Calculated properties

Task: estimate the r2SCAN+rVV10 result for the reaction C2H3O2* + H2O → AcOH + OH* at a full inhibitor layer of acetic acid (bound by AcOH + OH* → C2H3O2* + H2O; 6.7 per nm²) on amorphous HfO2 with 6.7 OH/nm² (surface cell area 1.19 nm²) (remark: this method missed its lab check on layers' densities and losses; a lower path may exist; an unconfirmed saddle; one patch of a glass that a learned potential made; the top comes before the co-reactant splits).
Answer: activation energy from the adsorbed state 1.17 eV and energy of the transition state with respect to the separated reactants 0.53 eV

Task: estimate the r2SCAN+rVV10 result for the reaction Hf(NMe2)4 → Hf(NMe2)3* + NMe2* (Hf(NMe2)4 = tetrakis(dimethylamido)hafnium) at a full inhibitor layer of butyltrihydroxysilane (bound by Si(nBu)(OH)3 → SiC4H11O3* + ½ H2; 5.4 per nm²) on bare W(110) (1.48 nm² cell) (remark: not checked against measurements; a surface atom is drawn up, over an unknown barrier; from a constrained structure, not a true saddle; its electronic state is in doubt).
Answer: energy of the transition state with respect to the separated reactants 12.24 eV, activation energy from the adsorbed state 12.82 eV and ΔETS = ETS(with inhibitor) − ETS(without inhibitor), best site on each surface 15.83 eV

Task: estimate the RPBE//r2SCAN+rVV10 result for the reaction Hf(NMe2)4 → Hf(NMe2)3* + NMe2* (Hf(NMe2)4 = tetrakis(dimethylamido)hafnium) on Ru(0001) surface with a full monolayer of hydrogen adsorbed at fcc sites (surface cell area 1.01 nm²) (remark: r2SCAN+rVV10 missed its lab check on barriers; from a constrained structure, not a true saddle).
Answer: activation energy from the adsorbed state 1.25 eV and energy of the transition state with respect to the separated reactants 2.56 eV

Q: What does rev-vdW-DF2//r2SCAN+rVV10 give for MoCl5 adsorbed on a full inhibitor layer of imidazole (bound by imidazole → C3H3N2* + ½ H2; 3.9 per nm²), less one molecule per cell, on bare TiN(100) surface (surface cell area 1.78 nm²) (remark: not checked against measurements; the inhibitors move aside, over an unknown barrier)?
A: The molecular adsorption energy (negative if bound) is -4.08 eV.

Task: estimate the transition-state theory on optB88-vdW//r2SCAN+rVV10 (no better than guessing on published processes) result for the initial uptake of tricarbonyl(trimethylenemethane)ruthenium with no inhibitor on pair of bare Rh(111) and, as its reference, amorphous SiO2 with 4.1 OH/nm² (precursor supplied at 10 Pa) (remark: r2SCAN+rVV10 missed its lab check on sticking probabilities; first steps on ideal surfaces, not a film's selectivity; one patch of a glass that a learned potential made; the limits are for a further step that takes 1 s or no time; the reference surface relaxed to a lower form; the slab has a lower form; this approach missed its lab check on selectivity; uptake on Rh(111) may be too high).
Answer: lower bound on the orders of magnitude by which uptake is faster on Rh(111) than on SiO2 at 250 °C 4.7, lower bound on the orders of magnitude by which uptake is faster on Rh(111) than on SiO2 at 350 °C 4.8, orders of magnitude by which uptake on Rh(111) is faster than on SiO2 at 250 °C, upper limit 6.9 and orders of magnitude by which uptake on Rh(111) is faster than on SiO2 at 350 °C, upper limit 8.7

Q: What does HSE06-D3(BJ)//r2SCAN+rVV10 give for the reaction N-H* + Hf(MeCp)2Me(OMe) → N-Hf(MeCp)2Me* + MeOH (Hf(MeCp)2Me(OMe) = methoxo(methyl)bis(methylcyclopentadienyl)hafnium) on α-cristobalite SiO2(101) with 4.9 NH2 per nm² (1.63 nm² cell) (remark: r2SCAN+rVV10 missed its lab check on barriers; the slab has a lower form; the surface is metastable, as it has a lower form)?
A: The activation energy from the adsorbed state is 1.25 eV and the energy of the transition state with respect to the separated reactants is 0.21 eV.

Task: estimate the transition-state theory on optB88-vdW//r2SCAN+rVV10 result for tetrakis(dimethylamido)hafnium adsorbed on a full inhibitor layer of (dimethylamino)trimethylsilane (bound by SiMe3(NMe2) + H* → SiC3H9* + C2H7N; 3.4 per nm²) on dimerized Si(100)-(2×1) slab bearing one OH per dimer along one side of the row and one H per dimer along the other (surface cell area 1.18 nm²) (remark: not checked against measurements; with estimated vibrations).
Answer: log10 of the first-order rate constant for molecular desorption in s⁻¹ at 150 °C 10.9 and log10 of the first-order rate constant for molecular desorption in s⁻¹ at 250 °C 12.5

Q: What does rev-vdW-DF2//r2SCAN+rVV10 give for the reaction [C8H20NSi]* + Ru(EtCp)2 → EtCp* + [C8H20NSi]Ru(EtCp)* (Ru(EtCp)2 = bis(ethylcyclopentadienyl)ruthenium) at a full inhibitor layer of butyl(dimethylamino)dimethylsilane (bound by SiMe2(nBu)(NMe2) → SiC8H20N* + ½ H2; 1.3 per nm²) on pristine Cu(111) (surface cell area 1.48 nm²) (remark: not checked against measurements; an unconfirmed saddle)?
A: The energy of the transition state with respect to the separated reactants is 2.03 eV and the activation energy from the adsorbed state is 2.81 eV.